Calculated properties

Compound, Symmetry, Functional, Result
cubic antiperovskite BiCa₃N, -, r2SCAN+rVV10, ρ_calc 4.95 g cm⁻³; decomposition energy (negative if stable) -130 meV atom⁻¹; cohesive energy of the solid 4.05 eV per atom
Co₅Ir₄, I4/mmm, r2SCAN, ρ_calc 15.74 g cm⁻³; decomposition energy (negative if stable) 75 meV atom⁻¹; cohesive energy of the solid 5.72 eV per atom; electronic density of states at the Fermi level N(E_F) 1.08 per eV per atom